Simulation summary

Within r²SCAN, TiPdAl5 (P4/mmm) is found to have an unscreened plasma energy of the conduction electrons of 4.38 eV, a lowest bare plasma energy over all polarisations of 3.01 eV, a ħω of the lowest plasmon of 16.51 eV, a solar energy absorption of an opaque layer of 45 %, a T$_{vis}$ of a 10 nm film of 25 % and a width of the photon-energy range with hyperbolic dispersion of 0.00 eV. Within r²SCAN, orthorhombic Pt$_{3}$Ba$_{4}$Ge (Pmm2) is found to have an electronic DOS at the Fermi energy of 0.41 per eV per atom.